{"formula": "cubic Mo3Si", "sg": "Pm-3n, cubic", "case": "randomly distributed O interstitials, 3.1 defects per 100 lattice sites", "xc": "DFT-PBEsol", "remark": "the interstitials may not be on their most stable site", "typical dNN(O–O) [Å]": 4.11, "typical dNN(O→Si) [Å]": 1.68, "typical dNN(O→Mo) [Å]": 2.03, "typical dNN(Si–Si) [Å]": 4.15, "typical dNN(Si→Mo) [Å]": 2.67, "typical dNN(Mo–Mo) [Å]": 2.43}